Calculated properties

When a Zn atom (bonded to 4 O; 2.46 Å from the defect) at interstitial H (charge +1; as a hydroxyl; nearest metals Zn at 2.5 Å, Zn at 2.5 Å, Zn at 2.7 Å, Zn at 2.7 Å and In at 2.8 Å) in amorphous indium-zinc oxide (1:2 In:Zn) is calculated with LAK on r²SCAN geometries (remark: such values missed their lab check; a learned potential made the glass), the ⁶⁷Zn quadrupolar coupling constant C_Q is 17.3 MHz.
When the etch step (*O)2SiF2 + CH3F(g) → (*O)SiF3 + *OCH3 (CH3F breaking the Si-O back bond; once the site has reacted with 1 HF) on amorphous SiO2 slab carrying 4.1 F atoms per nm² of surface (at the Si that starts bonded to F at 1.56, F at 1.57, O at 1.60 and O at 1.60 Å, whose 1.60 Å bond breaks, 1.45 nm² cell) is calculated with transition-state theory on RPBE//r²SCAN+rVV10 (remark: r2SCAN+rVV10 missed its lab check on barriers; one patch of a glass that a learned potential made; one site of one small amorphous model; the surface is metastable, as it has a lower form), the log₁₀[r(1 Torr, 25 °C)/s⁻¹] for reaction from the gas phase (r per free site) is -48.7, the log₁₀[r(1 Torr, 250 °C)/s⁻¹] for reaction from the gas phase (r per free site) is -27.1 and the log₁₀[r(1 Torr, 600 °C)/s⁻¹] for reaction from the gas phase (r per free site) is -15.3.
We ran ωB97X-D3(BJ) on the gas-phase ligand exchange Mo(CH2CHCH2)Cp(CO)2 + BCl3 → MoCpCl(CO)2 + BCl2CH2CHCH2 and found that its Δ_rS(298 K, 1 bar) is 54.6 J/(mol K) and its ZPE contribution to the enthalpy of reaction is -5.0 kJ/mol.
We ran r²SCAN+rVV10//rev-vdW-DF2 on the surface reaction SiI3N(C(CH3)(NCH(CH3)2))(CH(CH3)2)(ads) → SiI2N(C(CH3)(NCH(CH3)2))(CH(CH3)2)(ads) + I(ads) on CoSi2(110) with Co/Si termination (remark: not checked against measurements; a lower, chelated state may have been missed) and found that its energy change of the surface reaction, each species adsorbed on its own is -2.32 eV.
When an O atom (bonded to 3 Ga; 3.92 Å from the defect) at an O vacancy (charge +2; the missing O was bonded to 3 Ga; nearest metals Ga at 1.6 Å, Ga at 2.2 Å, Ga at 2.6 Å, Ga at 3.3 Å and Ga at 3.4 Å) in amorphous gallium-zinc oxide (5:1 Ga:Zn) is calculated with HSE06 on r²SCAN geometries (remark: such values missed their lab check; a learned potential made the glass; includes a lasting rearrangement of the glass), the nuclear quadrupole coupling constant C_Q of ¹⁷O is 4.84 MHz.
When an O atom (bonded to 4 In at 2.18 to 2.31 Å) in amorphous InGaZnO_x (In/Ga/Zn molar ratio 10/1/1) (defect-free, quenched sample 5) is calculated with HSE06 on r²SCAN geometries (remark: such values missed their lab check; a learned potential made the glass), the nuclear quadrupole coupling constant C_Q of ¹⁷O is 3.24 MHz.
When an N atom (bonded to 2 C and Al, and to Al of the surface; one of 3 alike) of intact adsorbed Al(NMe2)3 on bare (0001) surface of α-Al2O3 (coverage 0.73 per nm²) is calculated with PBEsol ΔSCF on r²SCAN+rVV10 geometries (remark: its lab check passed, but had no case like this; partly dissociated, with a bond stretched by over 18%), the N 1s binding energy (referenced to the vacuum level of the adsorbate-free surface, calibrated to one measured line) is 403.98 eV.
When AlEt3 adsorbed on GaN(0001), with OH on three in four of the top Ga atoms and H2O on the rest (coverage 0.95 per nm², intact) is calculated with ωB97M-V//r²SCAN+rVV10 (remark: not checked against measurements; the slab has an unscreened polarization field; counts from the monomer, though the vapour can be largely dimers; the surface is metastable, as it has a lower form; at best metastable, as a reacted form is lower in r2SCAN+rVV10), the binding energy to the surface (negative if bound) is -1.30 eV.
When the reaction TaCl5 → TaCl4* + Cl* (dissociative adsorption) on bare Co(0001) surface (0.84 nm² cell) is calculated with r²SCAN+rVV10 (remark: not checked against measurements), the energy of adsorption before reaction, with negative values for bound states is -3.03 eV, the energy change on going from the separated reactants to the product is -3.33 eV and the reaction energy at the most stable site found, from separated reactants to product is -3.64 eV.
We ran RPBE on r²SCAN geometries on antimony in place of an tantalum atom in amorphous Ta39Al14N47 (mean over sites) (remark: not checked against measurements; a learned potential made the glass) and found that its E_sub (vs. bulk Sb and bulk Ta) is 2.78 eV.
When the initial complex formed between BBr2OH and H2O in the gas phase before protolytic cleavage to BBr(OH)2 and HBr (singlet) is calculated with PBE0-D3(BJ)//ωB97X-D3(BJ) (remark: not checked against measurements), the ΔH_298 with respect to the isolated reactants is -36.0 kJ/mol.
When the reaction CHCHCHCCHCH* → CHCHCCHCHC* + H* on Rh(100) is calculated with r²SCAN+rVV10//rev-vdW-DF2 (remark: the same calculation in rev-vdW-DF2 missed its lab check), the intrinsic activation energy of the surface step, from the adsorbed reactant is 0.60 eV.